The band of the Si-O stretch of OH bonded to Si (the lower in wavenumber of 2 such; one mode per cell) at the reacting site before the step O-H* + O-Ru(EtCp)* → (O)2Ru* + EtCpH (earlier: Ru(EtCp)(dmpd) binds at O-H and loses dmpd as Hdmpd; dmpd = 2,4-dimethylpentadienyl) on a-SiO₂ (4.1 OH/nm²) (1.5 nm² supercell) was studied in rev-vdW-DF2 (remark: such values missed their lab check in r2SCAN+rVV10; one small patch, and a learned potential made the glass), where its band position (harmonic approximation) equals 876 1/cm.